| Formula | Space group | Case | Theory | Remark | Result |
|---|---|---|---|---|---|
| hexagonal tantalum boride (TaB2) | No. 191 | V_Ta–F complex, F next to 1 B, host B displaced off the lattice sites, including the vacancy's formation, F taken from F2 gas, removed Ta referred to the pure element | RPBE on rescaled r2SCAN geometries | not checked against measurements; the real crystal is probably full of vacancies, unlike this ideal one | solution energy (without zero-point energy) 0.25 eV; solution energy (with zero-point energy from r2SCAN) 0.31 eV |
| cubic ruthenium silicide (RuSi) | No. 221 | Ir at the Ru position | optB86b-vdW on r2SCAN geometries | not checked against measurements | solution energy (against bulk Ir and bulk Ru) 0.48 eV |
| orthorhombic titanium silicide (TiSi2) | No. 63 | Co at the Si position, the lowest of the inequivalent sites, rich limits set by the pure elements or spontaneous vacancies, ignoring other compounds | PBEsol on r2SCAN geometries | not checked against measurements | solution energy (Ti-rich, Co from bulk Co) -1.13 eV; solution energy (Si-rich, Co from bulk Co) -0.13 eV |
| interstitial B in amorphous Ru37Ta37N26 | - | relaxed from the largest voids, mean over sites | PBEsol on r2SCAN geometries | not checked against measurements; a learned potential made the glass | solution energy (against bulk B) 0.06 eV |
| Ta4N3 | I4/mmm | interstitial Sb, vacancy-ordered rock-salt structure | r2SCAN | not checked against measurements; the ideal crystal is unstable in this method | solution energy (against bulk Sb) 8.16 eV |
| interstitial Mg in amorphous Na2Si2O5 | - | charge 0, mean over cells' lowest sites | DD-PBE0 on r2SCAN geometries | not checked against measurements; a learned potential made the glass | solution energy (against a free Mg atom) -1.47 eV |
| single Mg atom inserted into an amorphous SiCN:H network with 21 at.% H | - | charge +2, Fermi level at mid-gap, mean over cells' lowest sites | r2SCAN | not checked against measurements; the glass is a bond-switching model; the guest binds to a flaw of the glass in some cells | solution energy (against bulk Mg) -0.32 eV; solution energy (against a free Mg atom) -2.03 eV |
| tetragonal iridium oxide (IrO2) | No. 136 | Cl at an interstitial site, most stable site, Cl taken from HCl with release of H2 | RPBE on rescaled r2SCAN geometries | not checked against measurements | solution energy (without zero-point energy) 7.11 eV; solution energy (with zero-point energy from r2SCAN) 7.13 eV |
| an extra Ta atom in organosilicate glass (SiCOH) with CH2 as a quarter of its bridges | - | charge +2, Fermi level at mid-gap, mean over cells' lowest sites | DD-PBE0 on r2SCAN geometries | not checked against measurements; the glass is a bond-switching model | solution energy (against a free Ta atom) -2.26 eV |
| Ni2Al3 | P-3m1 | P trapped at a vacancy of Ni, P next to 8 Al and 3 Ni, including the vacancy's formation, P taken from PH3 with release of H2, removed Ni referred to the pure element | r2SCAN | not checked against measurements | solution energy (without zero-point energy) 2.05 eV; solution energy (with zero-point energy) 1.85 eV |
| cubic Mo3Al intermetallic | No. 223 | Sc at the Mo position | RPBE on r2SCAN geometries | not checked against measurements | solution energy (against bulk Sc and bulk Mo) 0.56 eV |
| interstitial Sb in amorphous Ni50Zr50 | - | relaxed from the largest voids, mean over sites | r2SCAN | not checked against measurements; a learned potential made the glass | solution energy (against bulk Sb) -0.66 eV; solution energy at the easiest hop's saddle (against bulk Sb) 0.29 eV |
| hexagonal palladium silicide (Pd2Si) | No. 189 | Pt at the Si position, the lowest of the inequivalent sites | r2SCAN | not checked against measurements | solution energy (against bulk Pt and bulk Si) 1.75 eV |
| cubic titanium carbide (TiC) | No. 225 | I at an interstitial site, most stable site, I takes a site of C and pushes that atom out, I next to 6 Ti and 13 C, host C displaced off the lattice sites, I taken from I2 gas | r2SCAN+rVV10 on rescaled r2SCAN geometries | not checked against measurements; the small cell strains the interstitial, raising its energy | solution energy (without zero-point energy) 9.63 eV; solution energy (with zero-point energy from r2SCAN) 9.67 eV |
| cubic PtAl2 intermetallic | No. 225 | Ir at the Al position, rich limits set by the pure elements or spontaneous vacancies, ignoring other compounds | PBEsol on r2SCAN geometries | not checked against measurements | solution energy (Pt-rich, Ir from bulk Ir) 0.49 eV; solution energy (Al-rich, Ir from bulk Ir) 1.79 eV |
| HfC | Fm-3m | Au on C's site, rich limits set by the pure elements or spontaneous vacancies, ignoring other compounds | optB86b-vdW on r2SCAN geometries | not checked against measurements | solution energy (Hf-rich, Au from bulk Au) 3.03 eV; solution energy (C-rich, Au from bulk Au) 4.44 eV |
| Ti5Si3 | P63/mcm | Ge on Si's site | RPBE on r2SCAN geometries | not checked against measurements | solution energy (against bulk Ge and bulk Si) 0.23 eV |
| hexagonal tantalum nitride (Ta5N6) | No. 193 | Li at the Ta position, the lowest of the inequivalent sites | RPBE on r2SCAN geometries | not checked against measurements | solution energy (against bulk Li and bulk Ta) -1.62 eV |
| orthorhombic molybdenum nitride (MoN) | No. 62 | C at an interstitial site, most stable site, C takes a site of N and pushes that atom out, C next to 6 Mo, host N displaced off the lattice sites, C taken from CH4 with release of H2 | r2SCAN | not checked against measurements; the defect's cell may have distorted, which slightly raises its energy | solution energy (without zero-point energy) 4.64 eV; solution energy (with zero-point energy) 4.09 eV |
| hexagonal zirconium boride (ZrB2) | No. 191 | In at the Zr position | r2SCAN | not checked against measurements; may not be converged with the cell's size | solution energy (against bulk In and bulk Zr) 5.68 eV |
| orthorhombic titanium silicide (TiSi) | No. 62 | La at the Si position, rich limits set by the pure elements or spontaneous vacancies, ignoring other compounds | PBEsol on r2SCAN geometries | not checked against measurements | solution energy (Ti-rich, La from bulk La) 3.23 eV; solution energy (Si-rich, La from bulk La) 4.94 eV |
| cubic molybdenum silicide (Mo3Si) | No. 223 | In at the Si position, rich limits set by the pure elements or spontaneous vacancies, ignoring other compounds | r2SCAN | not checked against measurements | solution energy (Mo-rich, In from bulk In) 0.78 eV; solution energy (Si-rich, In from bulk In) 2.11 eV |
| cubic nickel silicide (NiSi2) | No. 225 | Os at the Si position | RPBE on r2SCAN geometries | not checked against measurements | solution energy (against bulk Os and bulk Si) 0.80 eV |
| hexagonal tungsten carbide (WC) | No. 187 | S at an interstitial site, most stable site, S taken from H2S with release of H2 | r2SCAN+rVV10 on rescaled r2SCAN geometries | not checked against measurements | solution energy (without zero-point energy) 6.00 eV; solution energy (with zero-point energy from r2SCAN) 5.95 eV |